| crystal | symmetry | theory | result |
|---|---|---|---|
| monoclinic KTlPu2Cl8 | P2/m | r²SCAN+rVV10 | dNN(Pu–Cl) 2.84 angstrom; dNN(K–Cl) 3.15 angstrom; dNN(Tl–Cl) 3.17 angstrom |
| triclinic CaEuP2O7 | P-1 | r²SCAN | dNN(P–O) 1.50 angstrom; dNN(Ca–O) 2.29 angstrom; dNN(Eu–O) 2.50 angstrom |
| monoclinic Ba2MgZn2 | C2/c | r²SCAN | shortest Zn–Zn bond length 2.57 angstrom; dNN(Mg–Zn) 3.09 angstrom; dNN(Ba–Zn) 3.44 angstrom |
| orthorhombic Ba4Au2In | Cmmm | r²SCAN | dNN(Ba–Au) 3.52 angstrom; dNN(Ba–In) 3.54 angstrom |
| rhombohedral Na4Pm3YS8 | R-3m | r²SCAN | dNN(Y–S) 2.77 angstrom; dNN(Pm–S) 2.82 angstrom; dNN(Na–S) 2.93 angstrom |
| monoclinic cesium tetrabromozincate | P2_1/m | r²SCAN+rVV10 | dNN(Zn–Br) 2.39 angstrom; dNN(Cs–Br) 3.52 angstrom |
| monoclinic Hf2PdSi2 | C2/m | r²SCAN | shortest Si–Si bond length 2.33 angstrom; dNN(Pd–Si) 2.39 angstrom; dNN(Hf–Si) 2.70 angstrom |
| KCrVBr6 | P-31c | r²SCAN+U+rVV10 | dNN(Cr–Br) 2.53 angstrom; dNN(V–Br) 2.63 angstrom; dNN(K–Br) 3.21 angstrom |
| orthorhombic YAuSi | Pmmm | r²SCAN | shortest Si–Si bond length 2.35 angstrom; dNN(Au–Si) 2.44 angstrom; dNN(Y–Au) 3.06 angstrom |
| LaYPd5Si2 | P4/mmm | r²SCAN | shortest Si–Si bond length 2.33 angstrom; dNN(Pd–Si) 2.42 angstrom; dNN(La–Pd) 2.97 angstrom; dNN(Y–Pd) 3.17 angstrom |
| Ba4Cr2US9 | P321 | r²SCAN+rVV10 | dNN(Cr–S) 2.37 angstrom; dNN(U–S) 2.67 angstrom; dNN(Ba–S) 3.09 angstrom |
| orthorhombic zinc selenate | Pmn2_1 | r²SCAN | dNN(Se–O) 1.62 angstrom; dNN(Zn–O) 2.03 angstrom |
| orthorhombic antimony trioxide | P2_12_12_1 | r²SCAN | dNN(Sb–O) 1.97 angstrom |
| K2VCl6 | Immm | r²SCAN+U+rVV10 | dNN(V–Cl) 2.30 angstrom; dNN(K–Cl) 3.36 angstrom |
| tetragonal Sr2MgAg | P4/mmm | r²SCAN | dNN(Sr–Ag) 3.40 angstrom; dNN(Sr–Mg) 3.62 angstrom |
| trigonal CaMg2(PO4)2 | P-3 | r²SCAN | dNN(P–O) 1.51 angstrom; dNN(Mg–O) 1.89 angstrom; dNN(Ca–O) 2.40 angstrom |
| rhombohedral BaGaF6 | R-3m | r²SCAN | dNN(Ga–F) 1.89 angstrom; dNN(Ba–F) 2.74 angstrom |
| monoclinic C6H21BN3P | Cc | r²SCAN+rVV10 | dNN(C–H) 1.09 angstrom; dNN(H–B) 1.21 angstrom; dNN(C–N) 1.45 angstrom; dNN(P–N) 1.65 angstrom |
| monoclinic Na4Ca2TiAs4 | Cc | r²SCAN+rVV10 | dNN(Ti–As) 2.43 angstrom; dNN(Na–As) 2.84 angstrom; dNN(Ca–As) 2.97 angstrom |
| monoclinic KNbO(P2O7) | P2_1/c | r²SCAN | dNN(P–O) 1.48 angstrom; dNN(Nb–O) 1.72 angstrom; dNN(K–O) 2.61 angstrom |
| monoclinic Pt8Si2B | C2/m | r²SCAN | dNN(Pt–B) 2.20 angstrom; dNN(Pt–Si) 2.36 angstrom |
| monoclinic Cr7Se8 | C2/m | r²SCAN | dNN(Cr–Se) 2.58 angstrom |
| monoclinic NaLa2NpO6 | P2_1/c | r²SCAN+U | dNN(Np–O) 2.07 angstrom; dNN(Na–O) 2.31 angstrom; dNN(La–O) 2.36 angstrom |
| monoclinic Cs3Pb2CuF9 | C2/m | r²SCAN+U | dNN(Cu–F) 1.93 angstrom; dNN(Pb–F) 2.35 angstrom; dNN(Cs–F) 3.14 angstrom |